First-principles data

Within SOGGA, Sr on the Ba site (Sr_Ba) in CuPtBa (P-6m2, no. 187) (1 in 8) is found to have a density of electronic states g(E) within roughly 0.4 eV on either side of the Fermi level of 0.432 states/eV per atom. Within PBEsol, P on the C site (P_C) (site 2 of 8) in Ti3Ta5C8 (R3m, no. 160) (4.17% P) is found to have a density of electronic states g(E) within roughly 0.4 eV on either side of the Fermi level of 0.297 states/eV per atom. Hf on the Y site (Hf_Y) in Rh4Y2MgP3 (C222, no. 21) (1 in 6) was studied in HSE06, where its density of electronic states g(E) within roughly 0.4 eV on either side of the Fermi level equals 0.294 states/eV per atom. Within optB88-vdW, Nb2PdS6 (C2/m, no. 12) is found to have a density of electronic states g(E) within roughly 0.4 eV on either side of the Fermi level of 0.158 states/eV per atom. Hg substituting for Zn in Cu4Zn4Al (I4/mmm) (1 in 12) was studied in PBEsol, where its density of electronic states g(E) within roughly 0.4 eV on either side of the Fermi level equals 0.246 states/eV per atom. Zn4ScLa3 (P4/mmm, no. 123) was studied in r2SCAN, where its density of electronic states g(E) within roughly 0.4 eV on either side of the Fermi level equals 0.921 states/eV per atom. A neutral Pd vacancy in Sc4Ru3Pd (P4/mmm) (32-atom cell) was studied in PBEsol, where its density of electronic states g(E) within roughly 0.4 eV on either side of the Fermi level equals 0.612 states/eV per atom. A neutral Pb self-interstitial (Pb_i) in PbCoIrO6 (P312, no. 149) (27-atom cell) was studied in PBEsol+U, where its density of electronic states g(E) within roughly 0.4 eV on either side of the Fermi level equals 0.438 states/eV per atom.